Simulation summary

## La4 N2 O3 (space group C2/m, no. 12)
GGA-PBEsol results
remark: without LO-TO splitting
maximum zone-center phonon frequency (no LO-TO splitting): 569 cm-1

## C1 Ga4 O4 (space group I-4, no. 82), +1.5% uniaxial strain along [110]
GGA-PBEsol results
lowest optical phonon frequency at Γ (imaginary shown as negative): 151.0 cm-1
average ε∞: 4.482
mean long-wavelength refractive index: 2.117

## Pd2 Ta1 Zn4 Zr5 (space group I4/mmm, no. 139)
GGA-PBEsol results
DOS within ~0.4 eV of EF: 0.802 states/eV per atom
maximum phonon frequency at Γ (simulation cell): 222.9 cm-1

## Cu6 Ga1 Zn1 (space group P-6m2, no. 187)
GGA-PBEsol results
remark: without LO-TO splitting
maximum zone-center phonon frequency (no LO-TO splitting): 249 cm-1

## YIr2Ga2 (space group I4/mmm)
MACE-MPA-0 (machine-learned potential) results
volume: 18 A^3/atom

## Cu3 Ta1 Ti2 (space group P2/m, no. 10)
HSE results
calculated VBM–CBM gap: 0.0 eV

## Ga1 Ni1 (space group Cmcm, no. 63)
mBEEF results
DOS within ~0.2 eV of EF: 0.428 states/eV per atom
mean magnitude of the group velocity on the Fermi surface: 6.056 10⁵ m/s

## TaNb5As2P4 (space group Imm2)
GGA-PBEsol results
bulk modulus B: 196 GPa